First-principles data

- Ag Σ5(310) with B: PBE γGB 0.336 J m-2, interfacial separation energy 1.57 J m-2, weakest-bound solute segregation energy -0.271 eV, grain boundary excess volume per unit area 0.589 angstrom
- Tl₅Se₂Br (space group I4/mcm): r2SCAN+rVV10 enthalpy of formation -0.57 eV per atom; vs lab value: formation enthalpy = -384.3 kJ/mol (298 K, EMF)
- LaCO (space group C2/m), compare: mixture: PBEsol against the same mixture E(compound) − E(competing-phase mixture) in PBEsol 103 meV per atom
- Cs₄LiSiO₄(100) surface (space group P1̄): PBE electron work function 1.80 eV
- ordered K₀.₅Na₀.₅ScO₂ (space group R3̄m): r2SCAN enthalpy of formation -3.07 eV per atom
- GaN: the GaN(10−10) surface with 2 N and 4 H added, structure 7eecde: r2SCAN energy relative to the initial configuration -8.37 eV
- Mg2Sn (space group P-62m), (11-20) surface: r2SCAN surface formation energy 0.67 J m-2
- BaPd₂(101̄1) surface (space group P6/mmm): PBE surface formation energy 0.71 J m-2
- ZnNiF6 (space group P312): r2SCAN+rVV10 ρ_calc 3.93 g/cm³, energy above the lowest-energy combination of other phases 58 meV per atom, cohesion energy 3.52 eV per atom
- HfO2: monoclinic HfO2 with 2 Al added, and 2 Hf and 1 O removed, structure e1d2c3: PBEsol energy relative to the initial configuration -0.66 eV
- Al₁₈Ga₃₀N₄₈ doped with tin: HSE (32% exact exchange) E − E(unstrained binaries) 9 meV per cation
- PtSnSb(101) surface (space group P2/m): r2SCAN r2SCAN E_act for H₂O_ads dissociation 0.75 eV, activation barrier Ea for dissociative adsorption of H₂O(g) calculated with the r2SCAN functional 0.34 eV, r2SCAN energy of H₂O fragments coadsorbed on neighboring sites -0.59 eV, r2SCAN-calculated energy of nondissociative adsorption of H₂O -0.40 eV, r2SCAN TS energy for H₂O dissociation relative to the gas-phase molecule and clean surface 0.34 eV